Calculated properties

## Pm-3m Na3OCl(110) on F-43m AlSb(110)
r²SCAN+rVV10 with HSE06 band edges results
valence offset (film less substrate): -3.40 eV
conduction offset (film less substrate): -1.29 eV

## Sr$_{3}$BiN(110)/CsS(101)
r²SCAN+rVV10 with HSE06 band edges results
valence offset (film less substrate): 2.49 eV
conduction offset (film less substrate): 0.510 eV

## KYS$_{2}$(0001)/KAgO(110)
r²SCAN+rVV10 with HSE06 band edges results
valence offset (film less substrate): 0.0829 eV
conduction offset (film less substrate): 0.375 eV

## F-43m YNiSb(100) on P4mm BaTiO3(100)
r²SCAN+rVV10 with HSE06 band edges results
valence offset (film less substrate): 3.28 eV
conduction offset (film less substrate): 0.394 eV

## tetragonal GeO$_{2}$(100)/Sb$_{2}$Te$_{3}$(0001)
r²SCAN+rVV10 with HSE06 band edges results
valence offset (film less substrate): -3.71 eV
conduction offset (film less substrate): -0.169 eV

## PbS(100)/TlBiS$_{2}$(10-14)
r²SCAN+rVV10 with HSE06 band edges results
valence offset (film less substrate): 0.0509 eV
conduction offset (film less substrate): 0.0976 eV

## Ca$_{4}$As$_{2}$O(001)/Bi$_{2}$Te$_{2}$Se(0001)
r²SCAN+rVV10 with HSE06 band edges results
valence offset (film less substrate): 1.06 eV
conduction offset (film less substrate): 2.63 eV

## Bi$_{2}$Te$_{3}$(0001)/SiGe(110)
r²SCAN+rVV10 with HSE06 band edges results
valence offset (film less substrate): 0.00310 eV
conduction offset (film less substrate): -0.743 eV